* Mg-Y-Ag compound MgY$_2$Ag [P4/mmm]: HSE06 (remark: without LO-TO splitting) ω$_{max}$(Γ) 228 1/cm
* ordered LaAl$_{0.25}$Ga$_{0.75}$ [Cm], +2% equibiaxial strain in (001): CHGNet 0.3.0 (machine-learned potential) (remark: doubtful: it relaxed to a cell whose proportions differ from the given one's by over 8%) wavenumber of the lowest-lying optical phonon at the Brillouin zone centre (negative if imaginary) 41.39 1/cm
* Hf-W-Pd-Au compound Hf$_6$W$_3$Pd$_2$Au [Cmmm]: r2SCAN cell volume per atom 18 A^3/atom
* ordered MoS$_{0.5}$SeTe$_{0.5}$ [R3m], -2.4% equibiaxial strain in (0001): LC-ωPBE calculated E$_g$ 4.8 eV
* Zr5Mo [C2/m], -1.2% biaxial strain in the (001) plane: r2SCAN length of lattice vector a 10.97 Å, b 3.372 Å, c lattice constant 7.433 Å, ρ$_{calc}$ 7.089 g/cm^3, ⟨d$_{NN}$⟩ 2.875 Å, smallest first-neighbour distance of zirconium 2.766 Å
* YPSe4 [P-1], at 1.5 GPa: HSEsol calculated E$_g$ 1.9 eV
* potassium tantalum telluride (K$_3$TaTe$_4$) [I$\bar{4}$3m]: PBEsol m$_h$* (harmonic average over directions) 0.635 m₀, elastic stiffness c11 28.45 GPa, elastic stiffness c12 6.11 GPa, elastic stiffness c44 -1.67 GPa
* ordered In$_{0.25}$Al$_{0.75}$Se [P6$_3$mc]: HSE06+D3(BJ) E$_f$ -0.7 eV per atom
* magnesium tungsten sulfide (MgWS$_4$) [P2/c], ε$_{biax}$ = -4.5% in the (100) plane, all other strains zero: BLYP strain energy 42.98 meV per atom, ⟨σ$_∥$⟩ (tension positive) -7.762 GPa
* calcium bismuth bromide (Ca$_2$BiBr) [R$\bar{3}$m], [0001] axis strained uniaxially by -1%: LDA (remark: without LO-TO splitting) ω$_{max}$(Γ) 211 1/cm
* BaSrSTe [R3m]: PET-MAD-S 1.6 (machine-learned potential) E$_f$ -2.3 eV per atom
* Mg2Sc3AlO8 [R-3m]: LAK (remark: doubtful: it includes the strain energy of another functional's geometry) ΔH$_{mix}$ relative to MgAl$_2$O$_4$ (Fd$\bar{3}$m) and MgSc$_2$O$_4$ (Fd$\bar{3}$m) 46.36 meV per atom
* Se [I4/mmm]: vdW-DF-cx average DOS within approximately ±0.4 eV of the Fermi level 0.602 states/eV per atom, highest Γ-point phonon frequency of the simulation cell 269.1 1/cm
* sodium scandium lead oxide (NaScPb$_2$O$_6$) [R3]: HSE06 calculated min. direct gap 2.043 eV
* AlInGaAsP2 [C2221]: PET-OMAD-S (machine-learned potential) polycrystalline P-wave velocity 5.242 km/s, v$_t$ (polycrystal) 2.872 km/s, elastic Debye temperature θ$_D$ 336.8 K
* Cu$_3$Sc$_3$SiSe$_8$ [P$\bar{4}$], -2.4% equibiaxial strain in (001): r2SCAN cell volume per atom 24 A^3/atom